Simulation summary

Compound	Symmetry	System	Theory	Remark	Result	experiment
rock-salt SnTe	-	Sn and Te on each other's sites, charge: 0	r2SCAN+rVV10	-	formation energy of a close antisite pair 1.56 eV	-
GaInNiF₆ (0001)	P312, #149	top layer a half layer of In, then 3 F	r2SCAN+U	-	mean of the two principal surface stresses (tension positive) 0.2 N/m	-
AlNb₀.₂₅Ta₀.₇₅O₄	C2/m, #12	random alloy	HSE06	-	theoretical band-gap energy (incl. SOC) 5.41 eV; theoretical smallest valence-to-conduction band separation at the same k-point 5.75 eV; theoretical bowing constant of the band gap 1.07 eV	-
ordered Sb₂Se₁.₅S₁.₅ (103)	P2₁/m, #11	top layer Se, then S (out of SbS₂), SbSe, 2 Sb, SbS (out of SbS₂) and Se, from the bulk band edges	HSE06	-	electron affinity χ 4.22 eV	-
In₅AgSe₈	P-42m, #111	point defect Va_In, Wyckoff site 1b, x = 0.5, y = 0.5, z = 0.5, growth conditions minimizing the defect formation energy	r2SCAN+rVV10 with HSE06 band edges	further charges may be stable	E_f(q = +1, E_F = E_VBM) 2.25 eV; E_f(q = -1, E_F = E_VBM) 2.29 eV; E_f(q = -2, E_F = E_VBM) 2.97 eV; E_f(q = -3, E_F = E_VBM) 3.84 eV	-
Sn2TeSe	R3m	(10-11) surface, ending in Sn over Se	r2SCAN+rVV10	-	workfunction 4.04 eV	-
HfO₂	Pca2₁, #29	point defect P_O, 4a site at (0.13, 0.43, 0.36)	r2SCAN with HSE06 band edges	further charges may be stable	emission FWHM at 300 K for hole capture in charge state -1 0.60 eV	-
ordered NiGe₀.₂₅Si₀.₇₅	P2₁/m, #11	dilute Ga solute	r2SCAN	it replaces Ge	enthalpy of solution at saturation -0.03 eV; relaxation volume ΔV_rel -0.7 Å³ per solute atom	-
AuSbTe (010)	C2/c, #15	top layer AuSb, then Te, from the bulk band edges	HSE06	-	electron affinity χ 4.46 eV	-
high-pressure clinoenstatite (MgSiO3)	C2/c	(110) surface, ending in O over Mg	r2SCAN	-	occupied surface-state energy relative to the VBM 0.46 eV; E_CBM − E_SS (lowest unoccupied surface state) 0.17 eV; mean of the two principal surface stresses (tension positive) 1.6 N/m	-
PdCaSi	P2₁/c, #14	dilute Cu solute	r2SCAN	it replaces Pd	enthalpy of solution at saturation 0.35 eV; relaxation volume ΔV_rel -1.7 Å³ per solute atom	-
h-BN	-	point defect Asᵢ	DD-RSH-CAM	further charges may be stable	(+2/+3) thermodynamic transition level above the valence band edge 0.36 eV; (+2/+3) thermodynamic transition level below the conduction band edge 6.38 eV; (+1/+2) thermodynamic transition level above the valence band edge 1.09 eV; (+1/+2) thermodynamic transition level below the conduction band edge 5.64 eV; (0/+1) thermodynamic transition level above the valence band edge 2.97 eV; (0/+1) thermodynamic transition level below the conduction band edge 3.77 eV	-
AlInSr₂S₅ (010)	Cmc2₁, #36	top layer a half layer of S, then S, from the bulk band edges	r2SCAN	-	electron affinity χ 4.27 eV	-
Ga₂Pt₂YLa (10-10)	P-3m1, #164	top layer a half layer of LaY, then PtGa	r2SCAN	-	mean of the two principal surface stresses (tension positive) 0.5 N/m	-
diamond cubic Si	Fd-3m	Bi on Si's site next to a vacancy of Si	HSE06	-	(0/+1) thermodynamic transition level above the valence band edge 0.19 eV; (0/+1) thermodynamic transition level below the conduction band edge 0.95 eV; (-1/0) thermodynamic transition level above the valence band edge 0.75 eV; (-1/0) thermodynamic transition level below the conduction band edge 0.39 eV	-
AgLaOTe	P4/nmm, #129	point defect Mg_La, at the defect's most favorable μ limit	r2SCAN with HSE06 band edges	-	E_f(q = 0, E_F = E_VBM) 1.80 eV; E_f(q = -1, E_F = E_VBM) 1.82 eV	-
Sc3AgAu2	P4/mmm	Ag and Au on each other's sites, charge: 0	r2SCAN	-	formation energy of a close antisite pair -0.17 eV	-
InTm₂Na₃Se₆	C2/m, #12	point defect Eu_Na, 4g (0, 0.33, 0), in the defect's most favourable growth limit	r2SCAN+rVV10 with HSE06 band edges	further charges may be stable	energy of defect formation with the Fermi level at the gap centre -0.01 eV	-
In₄CdAs₄Se	R3m, #160	point defect As_Se	r2SCAN+rVV10 with HSE06 band edges	-	(-1/0) thermodynamic transition level above the valence band edge 0.04 eV; (-1/0) thermodynamic transition level below the conduction band edge 0.39 eV	-
Cu2ZnSnTe3Se	Cm	-	r2SCAN+rVV10	-	d_NN(Cu–Se) 2.41 Å; d_NN(Zn–Se) 2.48 Å; d_NN(Cu–Te) 2.55 Å; d_NN(Sn–Se) 2.62 Å	-
shcherbinaite (V₂O₅)	-	point defect S_O, at (0.25, 0.1, 0.49) on a 4e lattice site	r2SCAN+rVV10 with HSE06 band edges	further charges may be stable	ZPL for capture of a valence-band hole (initial charge state 0) 1.72 eV; relaxation energy E_rel (hole capture, initial charge 0) 0.78 eV; average phonon energy ⟨ħω⟩ for hole trapping at a defect of charge 0 69 meV; Huang–Rhys factor S (lower bound, hole capture, q = 0) 11.2; classical barrier for nonradiative hole capture in charge state 0 0.29 eV; E_em (radiative h⁺ capture, initial charge 0) 0.94 eV	-
10H-ZnS	-	point defect Va_S, 2a site at (0, 0, 0.28)	r2SCAN with HSE06 band edges	-	emission FWHM at 300 K for hole capture in charge state +1 0.56 eV	-
ordered GaAs₀.₈₇₅P₀.₁₂₅ (100)	F-43m, #216	top layer a half layer of Ga, then As₃P and, on the other side, top layer a half layer of Ga, then 4 As	r2SCAN	-	mean E_surf 1.00 J/m²; isotropic part of the mean tensile surface stress 0.0 N/m	-
GaBi₂₅O₃₉	P1, #1	point defect Gaᵢ, at the defect's most favorable μ limit	r2SCAN with HSE06 band edges	further charges may be stable	energy of defect formation with the Fermi level at the gap centre 1.81 eV	-
Zn₄OS₃ (110)	P-43m, #215	top layer Zn₂OS, then Zn, from the bulk band edges	r2SCAN	-	electron affinity χ 4.28 eV	-
Zr₂CoS₄ (40-1)	Cm, #8	top layer CoS₂, then Co, from the bulk band edges	r2SCAN	-	electron affinity χ 4.03 eV	-
CuMnCrO4	Imma	(110) surface, ending in Cu over 2 O, from the bulk band edges	r2SCAN	-	electron affinity χ 3.99 eV	-
BiSnNi	R-3m, #166	-	r2SCAN+rVV10	-	exfoliation energy (E_exf) 38.7 meV/Å^2; exfoliation energy E_exf 100 meV atom⁻¹; exfoliation energy for a more favorable stacking order 41.4 meV/Å^2; density of states D(E_F) of the free-standing layer 0.36 per eV per atom; single-layer work function Φ 4.00 eV	-
cubic RuSrO₃ (100)	Pm-3m, #221	top layer RuO₂, then SrO	r2SCAN	-	workfunction 5.16 eV	RuSrO3 (perovskite, Pnma): work function = 5.2 eV
Zr₃AlN₂	P6₃/mmc, #194	-	r2SCAN	-	theoretical E_gap 0.00 eV	-
AlAg₂BSe₄	I-4, #82	point defect Va_Al	r2SCAN with HSE06 band edges	further charges may be stable	no. of unpaired e⁻ (charge +2) 1; no. of unpaired e⁻ (charge +1) 0.00; no. of unpaired e⁻ (charge -2) 1; no. of unpaired e⁻ (charge -3) 0.00	-
sapphire (Al₂O₃)	-	(Oᵢ + Hᵢ) complex	HSE06	-	metastable (0/+1) thermodynamic transition level above the valence band edge 3.69 eV; metastable (0/+1) thermodynamic transition level below the conduction band edge 4.41 eV; metastable (-1/0) thermodynamic transition level above the valence band edge 3.37 eV; metastable (-1/0) thermodynamic transition level below the conduction band edge 4.74 eV; metastable (-2/-1) thermodynamic transition level above the valence band edge 7.89 eV; metastable (-2/-1) thermodynamic transition level below the conduction band edge 0.22 eV	-